[CCSD(T)//ωB97X-D3(BJ)] reaction CHBrI(g) + e⁻ → CBrI⁺(g) + H(g) + 2e⁻ (remark: not checked against measurements): thermochemical threshold E_th(0 K) = 12.21 eV
[HSE06-D3(BJ)//r2SCAN+rVV10] (2×1) phase of H-capped Si(001), neutral Bi atom on Si's site, calculated in a cell of 2.36 square nanometers (remark: its k-points omit Γ, so the gap may be too wide): calculated gap of the thin slab with its surface states (with Bi in the top atomic layer, without that site's H) = 1.78 eV, highest occupied level of the slab (with Bi in the top atomic layer, without that site's H, relative to vacuum) = -5.20 eV, lowest unoccupied level of the slab (with Bi in the top atomic layer, without that site's H, relative to vacuum) = -3.42 eV
[DFT (r2SCAN)] ZrO2 in Pca21, Ga on Zr's site: net atomic charge of Ga from Bader analysis, defect charge state +1 = 2.02 e, net atomic charge of Ga from Bader analysis, defect charge state -1 = 2.01 e
[rev-vdW-DF2] CH3Cl on Al/Rh-terminated RhAl(110): smallest bond length between Cl of the adsorbate and Rh of the surface = 2.57 Å, longest C-H bond length in the adsorbate = 1.10 Å, intramolecular C–Cl bond length of the adsorbed species = 1.81 Å
[hybrid DFT (HSE06)] monoclinic HfO2, substitutional Ag on the Hf site (AgHf), net magnetization 0 μB (q = +1), 1 μB (q = 0) (remark: one charge is never the lowest (negative U); such values missed their lab check): ΔE_rel at q = 0, initial geometry q = +1 = 1.54 eV
[ωB97M-V//ωB97X-D3(BJ)] gaseous Ru(cod)(CO), name: carbonyl(1,5-cyclooctadiene)ruthenium: change in cation energy upon geometry optimization from the neutral structure = -0.62 eV, anion relaxation energy (E_relaxed − E_neutral geometry) = -0.26 eV
[DFT (r2SCAN)] GeSi3 in P-4m2, Ta at an interstitial site (Ta(i)), ordered alloy: d_min(Ta–Si), q = 0 = 2.43 Å
[HSE06-D3(BJ)//r2SCAN+rVV10] otherwise pristine Si(001)-2×1 surface except for one C atom located just underneath the site, reaction PH2* → PH* + H* (decomposition of an adsorbed fragment; the group's H moves to a surface Si atom that is three or more bonds from its site, and its P atom bonds to a surface Si atom that is two bonds from its site) at the two atoms of one dimer (Si-PH2 and Si-H), cell cross-section 2.36 nm² parallel to the surface (remark: r2SCAN+rVV10 missed its lab check on barriers): ΔE‡ (from an intermediate) = 0.88 eV, backward reaction barrier = 2.07 eV
[DFT (PBEsol)] NH2/NH-terminated β-Si3N4(0001) (6.0 NH2 nm⁻², 6.0 NH nm⁻²), band of the N-H stretch of hydrogen-bonded NH bonded to two Si (the higher in wavenumber of 2 such; one mode per cell) at the reacting site after the step N-H* + SiH2I2 → N-SiH2I* + HI, cell covering 1.5 square nanometres (remark: not checked against measurements; the product may have lower forms; rough, from few k-points): IR band intensity per simulation cell (sum over both field directions parallel to the surface) = 400 km/mol
[PBE0-D3(BJ)] gas-phase reaction HfCp2Cl2 → HfCp2Cl + Cl: r(Hf-Cl), leaving ligand, reactant geometry = 2.399 Å, total Wiberg-Mayer bond index to the leaving ligand = 0.89, relaxed force constant of the cleaved bond, before cleavage = 179 N/m, sum of Bader atomic charges over the leaving ligand in the reactant = -0.68 e, D_e to unrelaxed fragments = 495 kJ mol⁻¹
[CCSD(T)//ωB97X-D3(BJ)] gas-phase dissociative electron attachment e⁻ + WO(OMe) → WO⁻ + OCH3 (remark: not checked against measurements): thermochemical threshold E_th(0 K) = 3.39 eV
[ωB97M-V/SMD//B3LYP-D4] the aqueous cleavage of the Si-N bond of Si(NHSiH3)2(OH)-NHSiH3 (a cluster model of silicon nitride) by H2PO4⁻, 3 further explicit waters, etchant at 1 mol/L, associative path (remark: this method missed its lab check): ΔG(separated reactants → reactant complex) at 25 °C = 13.9 kJ mol⁻¹, ΔG‡(TS1) vs. separated reactants (Si–O formation + H transfer, 25 °C) = 53.3 kJ mol⁻¹, free-energy difference at 25 °C (first intermediate, an adduct, minus separated reactants) = 31.6 kJ mol⁻¹, ΔG(separated reactants → adduct Int2) at 25 °C = 20.9 kJ mol⁻¹, ΔG of TS2 vs. separated reactants (Si–N cleavage, 25 °C) = 27.0 kJ mol⁻¹, Gibbs energy ΔG of the post-reactive complex relative to the reactants at infinite separation (25 °C) = -30.7 kJ mol⁻¹
[optB88-vdW//rev-vdW-DF2] dissociation of adsorbed SiCl2N(CH3)2 into adsorbed N(CH3)2 and adsorbed SiCl2 on the Ru/Si-terminated (110) surface of CsCl-type RuSi (remark: not checked against measurements): reaction energy for separately adsorbed reactants and products = 0.72 eV
[r2SCAN+rVV10] Si-substituted Pca2₁ HfO2, 6.25% of cation sites, uniform switching through the tetragonal structure, (001) film, ε_biax = +1%, one quasirandom Hf30Si2O64 cell (remark: the polar phase is strongly distorted; the tetragonal structure is distorted): mean anion–cation relative displacement = 0.398 Å, effective charge per anion over the polarization reversal path = -1.88 e
[r2SCAN-D4//ωB97X-D3(BJ)] gas-phase dissociative ionization e⁻ + SiMe3(OEt) → SiMe3 + OEt⁺ (rearranged) + 2 e⁻ (remark: not checked against measurements): thermochemical threshold E_th(0 K) = 11.12 eV
[r2SCAN+rVV10] bare W(110), reaction SiH(NMe2)3 → Si(NMe2)3* + H* (SiH(NMe2)3 = tris(dimethylamino)silane) at a full inhibitor layer of (dimethylamino)trimethylsilane (bound by SiMe3(NMe2) → SiC5H14N* + ½ H2; 2.0 per nm²), less one molecule per cell,, 1.48 nm² cell (remark: not checked against measurements; from a constrained structure, not a true saddle): transition-state energy relative to the separated reactants = -2.74 eV
[DFT (PBEsol)] a-SiO2 with 4.1 surface OH sites per nm², band of the torsion of CH3 bonded to N (mixed with the skeletal bend at Si bonded to two C, N and O; skeletal bend at Si bonded to four O; 2 modes per cell) at the reacting site after the step O-H* + SiMe3(NMe2) → O-SiMe2(NMe2)* + CH4, cell covering 1.5 square nanometres (remark: such values missed their lab check in r2SCAN+rVV10; one small patch, and a learned potential made the glass; the product may have lower forms; less sure, as it couples to atoms that were held): intensity-weighted centroid of the harmonic frequencies = 256 1/cm
[RPBE//rev-vdW-DF2] CH3C(CH)(O)C(CH)CH2* on Ru(10-11) (remark: the same calculation in rev-vdW-DF2 missed its lab check): ΔE_f (vs. CH4(g), H2O(g), H2(g)) = 7.55 eV
[DFT (r2SCAN)] wurtzite AlN, substitutional C on the N site next to H at an interstitial site (C(N)–H(i)), Cs geometry, charge q = 0: C–H bond length at the defect = 1.092 Å, net integrated spin magnetization = 0 Bohr magnetons
[B2GP-PLYP-D3(BJ)//ωB97X-D3(BJ)] gas-phase dissociation ZnEt2(NH3) → ZnEt(NH3) + C2H5 (remark: not checked against measurements): 0 K bond dissociation energy = 2.83 eV
[r2SCAN+rVV10] hydrogenated amorphous carbon (a-C:H) with 36% H (modelled as C96H54), one Ne atom, at one cell's lowest site, centred 2.71 Å from the nearest atom of the undisturbed glass, closest contact Ne to H 2.72 Å, at rest (remark: the glass is a bond-switching model): Bader charge on Ne = -0.02 e, maximum atomic displacement of the glass = 0.01 Å, glass strain energy = 0.00 eV
[optB88-vdW//rev-vdW-DF2] CF3C(O)2CHC(CF3)O* on Rh(111) (remark: the same calculation in rev-vdW-DF2 missed its lab check): energy of formation from H2O(g), CH4(g), HF(g) and H2(g) = 8.93 eV
[hybrid DFT (HSE06)] single N-for-S substitution in a freestanding 2H-WS2 monolayer strained in plane to ε_xx = ε_yy = −2% (remark: such sites, shapes and spins missed their lab check): overall spin moment when the charge is +1 = 0.0 Bohr magnetons, shortest N–W bond length, charge state +1 = 1.96 Å, Bader net charge on nitrogen in charge state +1 = -1.23 e, overall spin moment when the charge is 0 = 1 Bohr magnetons, shortest N–W bond length, charge state 0 = 1.99 Å, Bader net charge on nitrogen in charge state 0 = -1.22 e
[ωB97M-V//r2SCAN+rVV10] MgF2(110) facet, reaction Mg(acac)2* → Mg vacancy + Mg(acac)2(g) at a top Mg atom (originally bonded to 5 F), simulation cell with a 1.58 nm² cross-section parallel to the surface (remark: not checked against measurements; a state may be metastable): energy cost of releasing the etch product from the surface into the gas phase = 4.68 eV